## Ag2BiCl2F3 (space group P-1, no. 2), missing silver atom (VAg)
the study of a defect (r2SCAN, against HSE06's band edges, with one trapped carrier's self-interaction removed) results
defect formation energy for a midgap Fermi level, minimized over the allowed atomic chemical potentials: 0.20 eV

## GeI2 (space group Fddd), Te on I's site
the study of a defect (r2SCAN+rVV10, against HSE06's band edges, with one trapped carrier's self-interaction removed) results
defect formation energy for a midgap Fermi level, minimized over the allowed atomic chemical potentials: -0.25 eV

## Al2Sb4SnZn (space group I-4, no. 82), hydrogen interstitial (H(i))
the study of a defect (r2SCAN+rVV10, against HSE06's band edges) results
defect formation energy for a midgap Fermi level, minimized over the allowed atomic chemical potentials: 1.74 eV

## Zn3BeSe4 (space group I-42m), As on Se's site
the study of a defect (r2SCAN+rVV10, against HSE06's band edges, with one trapped carrier's self-interaction removed) results
defect formation energy for a midgap Fermi level, minimized over the allowed atomic chemical potentials: 0.34 eV

## Sr3(BO3)P (space group P63/mmc), N on O's site
the study of a defect (r2SCAN, against HSE06's band edges, with one trapped carrier's self-interaction removed) results
defect formation energy for a midgap Fermi level, minimized over the allowed atomic chemical potentials: 0.92 eV

## Ga3O5Rb (space group Pbcm, no. 57), hydrogen interstitial (H(i))
the study of a defect (r2SCAN, against HSE06's band edges) results
defect formation energy for a midgap Fermi level, minimized over the allowed atomic chemical potentials: -0.06 eV

## Al2AsInSe4Zn (space group C2, no. 5), substitutional nitrogen impurity at the selenium site (NSe)
the study of a defect (r2SCAN+rVV10, against HSE06's band edges, with one trapped carrier's self-interaction removed) results
defect formation energy for a midgap Fermi level, minimized over the allowed atomic chemical potentials: 2.60 eV

## Cu2S (space group P4_32_12, no. 96), hydrogen interstitial (H(i))
the study of a defect (r2SCAN, against HSE06's band edges) results
defect formation energy for a midgap Fermi level, minimized over the allowed atomic chemical potentials: 1.74 eV

## Br5CsSn2 (space group I4/mcm, no. 140), hydrogen interstitial (H(i))
the study of a defect (r2SCAN+rVV10, against HSE06's band edges) results
defect formation energy for a midgap Fermi level, minimized over the allowed atomic chemical potentials: 1.49 eV
E_f(H_i⁺, EF = E_VBM): -0.06 eV

## GaTe (space group R3m), interstitial H
the study of a defect (r2SCAN+rVV10, against HSE06's band edges) results
defect formation energy for a midgap Fermi level, minimized over the allowed atomic chemical potentials: 1.43 eV

## H6IrSrTl (space group F-43m, no. 216), substitutional sodium impurity at the strontium site (NaSr)
the study of a defect (r2SCAN, against HSE06's band edges, with one trapped carrier's self-interaction removed) results
defect formation energy for a midgap Fermi level, minimized over the allowed atomic chemical potentials: 0.39 eV

## AgBr3Pb3Se4Si (space group P6_3, no. 173), substitutional arsenic impurity at the selenium site (AsSe)
the study of a defect (r2SCAN, against HSE06's band edges, with one trapped carrier's self-interaction removed) results
defect formation energy for a midgap Fermi level, minimized over the allowed atomic chemical potentials: 1.03 eV
acceptor-related emission peak energy: 1.33 eV

## Zn4GeTe5 (space group P3m1), interstitial H
the study of a defect (r2SCAN+rVV10, against HSE06's band edges) results
defect formation energy for a midgap Fermi level, minimized over the allowed atomic chemical potentials: 1.50 eV

## BCa3O3Sb (space group P6_3/mmc, no. 194), substitutional nitrogen impurity at the oxygen site (NO)
the study of a defect (r2SCAN, against HSE06's band edges, with one trapped carrier's self-interaction removed) results
defect formation energy for a midgap Fermi level, minimized over the allowed atomic chemical potentials: 0.78 eV

## AgCaFS (space group Ibam, no. 72), substitutional sodium impurity at the calcium site (NaCa)
the study of a defect (r2SCAN+rVV10, against HSE06's band edges) results
defect formation energy for a midgap Fermi level, minimized over the allowed atomic chemical potentials: -0.24 eV

## B3C3La clathrate, hydrogen interstitial (H(i))
the study of a defect (r2SCAN, against HSE06's band edges) results
defect formation energy for a midgap Fermi level, minimized over the allowed atomic chemical potentials: 2.49 eV

## GaN4PZn2 (space group P2_1, no. 4), substitutional copper impurity at the gallium site (CuGa)
the study of a defect (r2SCAN, against HSE06's band edges) results
defect formation energy for a midgap Fermi level, minimized over the allowed atomic chemical potentials: 3.11 eV

## Rb2Cu2HfSe4 (space group P42/mcm), interstitial H
the study of a defect (r2SCAN, against HSE06's band edges, with one trapped carrier's self-interaction removed) results
defect formation energy for a midgap Fermi level, minimized over the allowed atomic chemical potentials: 1.92 eV

## orthorhombic perovskite NaO3Ta (space group Pnma, no. 62), hydrogen interstitial (H(i))
the study of a defect (r2SCAN, against HSE06's band edges) results
defect formation energy for a midgap Fermi level, minimized over the allowed atomic chemical potentials: 0.00 eV

## Cu3S2Se2Ta (space group Pmn2_1, no. 31), substitutional hafnium impurity at the tantalum site (HfTa)
the study of a defect (r2SCAN, against HSE06's band edges) results
defect formation energy for a midgap Fermi level, minimized over the allowed atomic chemical potentials: -0.36 eV

## Nd2O7Si2 (space group P4_12_12, no. 92), substitutional fluorine impurity at the oxygen site (FO)
the study of a defect (r2SCAN, against HSE06's band edges) results
defect formation energy for a midgap Fermi level, minimized over the allowed atomic chemical potentials: -0.04 eV

## ordered W0.5Mo0.5S2 (space group P-6m2, no. 187), hydrogen interstitial (H(i))
the study of a defect (r2SCAN+rVV10, against HSE06's band edges) results
defect formation energy for a midgap Fermi level, minimized over the allowed atomic chemical potentials: 2.09 eV

## Cu3AuAl4O8 (space group R-3m), N on O's site
the study of a defect (r2SCAN, against HSE06's band edges) results
defect formation energy for a midgap Fermi level, minimized over the allowed atomic chemical potentials: 3.15 eV

## KNb3O9Pd (space group Pnc2, no. 30), missing potassium atom (VK)
the study of a defect (r2SCAN, against HSE06's band edges, with one trapped carrier's self-interaction removed) results
defect formation energy for a midgap Fermi level, minimized over the allowed atomic chemical potentials: 0.63 eV

## Cl2S2Ta (space group C2/m, no. 12), hydrogen interstitial (H(i))
the study of a defect (r2SCAN+rVV10, against HSE06's band edges) results
defect formation energy for a midgap Fermi level, minimized over the allowed atomic chemical potentials: 1.30 eV

## BaO (space group P6_3/mmc, no. 194), substitutional cesium impurity at the barium site (CsBa)
the study of a defect (r2SCAN, against HSE06's band edges, with one trapped carrier's self-interaction removed) results
defect formation energy for a midgap Fermi level, minimized over the allowed atomic chemical potentials: -0.33 eV

## SbSe2 (space group Cmc2_1, no. 36), hydrogen interstitial (H(i))
the study of a defect (r2SCAN+rVV10, against HSE06's band edges) results
defect formation energy for a midgap Fermi level, minimized over the allowed atomic chemical potentials: 1.05 eV

## Ca3In2P4 (space group Pnnm, no. 58), substitutional sodium impurity at the calcium site (NaCa)
the study of a defect (r2SCAN, against HSE06's band edges) results
defect formation energy for a midgap Fermi level, minimized over the allowed atomic chemical potentials: 0.02 eV

## LiAgGaAlS4 (space group I-4), P on S's site
the study of a defect (r2SCAN, against HSE06's band edges, with one trapped carrier's self-interaction removed) results
defect formation energy for a midgap Fermi level, minimized over the allowed atomic chemical potentials: 1.49 eV

## LiCa6LaTi8O24 (space group Pm), interstitial H
the study of a defect (r2SCAN, against HSE06's band edges) results
defect formation energy for a midgap Fermi level, minimized over the allowed atomic chemical potentials: -0.30 eV

## Al5Lu3O12 garnet, lithium interstitial (Li(i))
the study of a defect (r2SCAN, against HSE06's band edges, with one trapped carrier's self-interaction removed) results
defect formation energy for a midgap Fermi level, minimized over the allowed atomic chemical potentials: 1.02 eV
mid-gap formation enthalpy ΔHf of the Li interstitial (Δμ_Li = 0 relative to the element): 0.35 eV

## NaNdSe2 (space group R-3m), As on Se's site
the study of a defect (r2SCAN+rVV10, against HSE06's band edges, with one trapped carrier's self-interaction removed) results
defect formation energy for a midgap Fermi level, minimized over the allowed atomic chemical potentials: 1.01 eV